DFT results

Task: estimate the DFT (PBE) result for the (001) surface of rock-salt TiN [Fm-3m] (4.2 Å film).
Answer: average nearest-neighbor distance ⟨dNN⟩ 2.058 Å, slab thickness d between the centres of the outermost atoms 2.198 Å and shortest interatomic distance 2.058 Å

Task: estimate the DFT (PBEsol) result for a neutral vacancy on the S sublattice (next to 3 Hg and 1 Zn) in MgHgZn3S5 [Cm] (supercell of 30 atoms).
Answer: mean radial displacement of the defect's first coordination shell (positive outward) -0.369 Å and largest displacement of a host atom 0.589 Å

Task: estimate the DFT (PBEsol) result for PdIn2(010) surface [I4/mmm] (film thickness 5.5 Å).
Answer: workfunction 4.3 eV

Task: estimate the MACE-MPA-0 (machine-learned potential) result for C substituting for N (site 1 of 2) in Sc5N4P [R-3m] (1 in 16).
Answer: substitutional energy 3.0 eV

Task: estimate the DFT (LDA) result for a (100) slab of AlTaO4 (aluminium tantalate) [C2/m] (film thickness 5.8 Å).
Answer: E_vac − E_VBM 7.9 eV

Task: estimate the PET-OMat-S+D3(BJ) (machine-learned potential) result for a Sb-on-Si substitution in beta-trisilicon tetranitride (1/18 substitution).
Answer: substitutional energy 6.1 eV

Task: estimate the EAM (force field) result for W2Ta(10-10) surface [P-3m1] (film thickness 11.8 Å).
Answer: surface energy γ 2.8 J m⁻²

Task: estimate the DFT (PBEsol) result for TiTaSi4(110) surface [F222] (film thickness 6.2 Å).
Answer: N(E) within ~0.2 eV of EF 0.685 states/eV per atom